Calculated properties

Calculations on iridium on the gallium site (IrGa) in CuAu-I ordered In0.5Ga0.5As (In and Ga in alternate (001) planes (the real alloy is mostly random), charge +2, atom: As with 1 Ir at 2.37 Å, 1 Ga at 2.56 Å and 2 In at 2.70 Å, 2.4 Å from the defect) with r2SCAN ΔSCF (remark: such values missed their lab check; one k-point can split like atoms by about 0.3 eV) yield an initial-state contribution to the As 3d core-level shift relative to the perfect crystal of 0.88 eV.